Calculated properties

Task: estimate the r²SCAN result for LaZrCu (Cmcm).
Answer: per-atom electron population of the occupied Cu(3d) states 9.6 and occupied Cu 3d band center relative to the Fermi level -3.35 eV

Q: What does r2SCAN+U shifted to the HSE06 gap give for Y2FeSbO7 (Imma)?
A: The na(589 nm) is 2.11, the refractive index along the b axis at 589 nm is 2.03 and the refractive index along the c axis at 589 nm is 2.05.

Q: What does r²SCAN give for Sc5Tc2O12 (C2/m)?
A: The energy above the ground-state hull is 24 meV per atom, the cohesion energy is 6.58 eV/atom and the density ρ is 4.77 g/cm³.

Task: estimate the r²SCAN result for Fe2NiB (Pnma).
Answer: bare plasma frequency ωpl 2.86 eV, rms band velocity at the Fermi level 2.51 ×10⁵ m/s, λ × ρ0 18.5 ×10⁻¹⁶ Ω m², smallest intraband plasma frequency 2.63 eV, maximum plasma energy ħω_p 3.04 eV and resistivity scaling figure of merit ρλ for the best axis 17.2 ×10⁻¹⁶ Ω m²

Q: What does r²SCAN give for V14WCr (Cmmm)?
A: The largest local spin moment inside an integration sphere is 1.03 μ_B.

Q: What does r²SCAN give for LaBeThN3 (P21/m)?
A: The mh* (6° from c*) is 0.70 m_e, the b-axis hole effective mass is 0.88 m_e and the hole eff. mass (6° from a) is 1.6 m_e.

Q: What does r²SCAN give for In6AsO12 (R-3)?
A: The saturation magnetization is 0.051 T and the degree of spin polarisation at the Fermi energy is -95 %.

Task: estimate the r2SCAN+rVV10 result for ZrTeS (P3m1).
Answer: volume-normalised absorption cross-section of a small spherical particle in water over 400–700 nm 18 μm²/μm³ and volume-normalised absorption cross-section of a small spherical particle in water over 700–1350 nm 2.1 μm²/μm³

Q: What does r²SCAN give for Sc5N4 (R-3m)?
A: The interband contribution to ε2 at 3 eV is 2.9 and the interband contribution to ε2 at 5 eV is 6.4.

Task: estimate the r²SCAN result for Pb2In(PO4)(P2O7) (P21/c).
Answer: per-atom electron population of the occupied In(5p) states 0.8, occupied In 5p band center relative to the valence band maximum -4.99 eV, per-atom electron population of the occupied P(3p) states 1.1, occupied P 3p band center relative to the valence band maximum -5.10 eV, per-atom electron population of the occupied O(2p) states 5.0 and occupied O 2p band center relative to the valence band maximum -2.83 eV

Task: estimate the HSE06 result for K2MnHfSe4 (P2/m).
Answer: calculated direct gap Eg^dir 1.44 eV and calculated electronic band gap Eg with SOC included 1.36 eV

Q: What does r²SCAN give for TaNb2In (Cmmm)?
A: The density of states at the Fermi energy is 0.83 per eV per atom.

Q: What does r²SCAN give for HfTiFe2Rh2Al2 (P-4m2)?
A: The formation energy is -0.69 eV/atom.

Task: estimate the r2SCAN+rVV10 shifted to the HSE06 gap result for C18H12N6O4Zn (C2).
Answer: refractive index at 589 nm in a direction 19° from the a axis 1.55, principal refractive index at 589 nm (axis inclined 15° to c) 1.96 and refractive index along the b axis at 589 nm 1.97

Q: What does r2SCAN+U give for Sr2UNpO6 (P21/c)?
A: The saturation magnetization is 0.36 T.

Q: What does r²SCAN give for RuIrO4 (I41md)?
A: The volume dependence of the magnetic moment, ∂ln m/∂ln V is 3.08 and the K is 277 GPa.